First-principles data

ordered Zn0.5Hg0.5I2 (P-4m2) by LDA (remark: doubtful: it includes the strain energy of another functional's geometry) → heat of formation -0.72 eV/atom
Hf2ZrC3 (P21/m) by LDA (remark: doubtful: it includes the strain energy of another functional's geometry) → ΔE relative to the P2/m configuration -0.217 meV/atom
Zr4Al2CN (P-3m1) by PBEsol → unit cell dimension a 3.264 Å, unit-cell parameter c 14.35 Å, ρ_calc 5.579 g/cm³, mean nearest-neighbor separation 2.444 Å
PbHfS3 (Pnma) by LDA (VWN) → calculated E_gap 1.33 eV